HSE06 gives a sheet of VHf2S4Te2 (remark: doubtful) a vacuum work function of 6.17 eV.

EV93 gives the (1 0 1) surface plane of Cu4Pd5V [P4/mmm] (11.8 Å film) (remark: doubtful) a vacuum work function of 3.98 eV.

LDA gives the (101) surface of Au2In [I4/mcm] (11.4 Å film) a vacuum work function of 4.75 eV.

TM predicts that a sheet of MoCu2Br6 [R-3] (1 layer) has a vacuum work function of 5.74 eV.

HSE06 predicts that the (1 1 0) surface plane of AlPtLi2 [F-43m] (10.6 Å film) has a vacuum work function of 3.79 eV.

r2SCAN predicts that the (1 1 0) surface plane of Al4CuCo3 [P2/m] (6.9 Å film) has a vacuum work function of 4.64 eV.

PBEsol predicts that a (100) film of BiHfMg (about 11 Å thick ({110} on the underlying tetragonal axes), with Hg for the outermost Mg) has a vacuum work function of 4.17 eV.

HSE06 gives the (10-10) surface plane of Ga2Cu3Y [P63/mmc] (3.5 Å film) (remark: doubtful) a vacuum work function of 3.98 eV.

r2SCAN+SOC gives the (1 1 0) surface plane of MoNb2Hf [P4/mmm] (4.6 Å film) a vacuum work function of 4.35 eV.

r2SCAN+SOC gives the (0 0 1) surface plane of WNbB [Cmcm] (7.9 Å film) a vacuum work function of 3.84 eV.

PBEsol predicts that the (1 0 0) surface plane of Al5Cu3Co [I-4m2] (6.0 Å film) has a vacuum work function of 4.24 eV.

r2SCAN+D3(BJ)-ATM gives the (0 0 1) surface plane of diniobium trioxide (Nb2O3) [C2/c] (9.2 Å film) a vacuum work function of 4.03 eV.